Simulation summary

DFT-LDA gives Ti$_{2}$GaC MAX phase (P6$_{3}$/mmc) (uniaxially strained by +2.4% along [0001]) a density of states within about 0.2 eV of the Fermi level of 0.355 states/eV per atom. QSGW gives ilmenite-type LiNbO$_{3}$ (uniaxially strained by +0.75% along [1$\bar{1}$00]) a computed band gap of 7.0 eV. When unstrained LiNbO3 (R3c) is measured, the optical gap is 3.72 eV (single crystal, nominally pure, congruent composition (Li-deficient), optical transmission edge).